Within HSE06 ΔSCF on r2SCAN geometries, Cl on C's site next to Sc on Si's site in 4H-SiC (space group P63mc) (4H polytype, charge -2, on the C site with 4 Si at 1.88 to 1.90 Å and the Si site with 4 C at 1.88 to 1.89 Å, atom: Sc with 3 C at 2.07 to 2.14 Å and 1 Cl at 2.31 Å, part of the defect) (remark: such values missed their lab check, which had only other elements) is found to have a core-level Sc 2p binding-energy shift (relative to Sc on Si's site at charge -1) of 0.20 eV.